First-principles data

| Compound | System | Method | Remark | Result |
|---|---|---|---|---|
| adsorbate-free Mo(110) | one impact of a neutral 25 eV H atom, at normal incidence, aiming point 0.1 Å from the highest Mo atom, line of incidence 0.10 Å from surface Mo and 1.47 Å from Mo at a depth of 2.1 Å, substrate at 0 K | r2SCAN molecular dynamics | one trajectory, not a mean; leaves out the loss to the electrons, which may be larger | kinetic energy of the retained atoms at the end of the 70 fs run 0.35 eV; rise in the system's potential energy when the run ends at 70 fs 0.61 eV; heat carried away to the surrounding material via damping during the entire 70 fs simulation 0.01 eV |
| adsorbate-free Pt(111) | one impact of a neutral 6.8 eV Xe atom, target at 0 K, bombarded at 45° to the normal, line of incidence 1.40 and 1.12 Å from two Pt atoms in the top surface plane | r2SCAN molecular dynamics | one trajectory, not a mean | kinetic energy of the retained atoms at the end of the 437 fs run 0.88 eV; rise in the system's potential energy when the run ends at 437 fs 1.30 eV; heat carried away to the surrounding material via damping during the entire 437 fs simulation 0.81 eV |